First-principles data

inverse spinel CuFe2O4 (No. 74) by PBE+U → high-frequency relative permittivity 9.76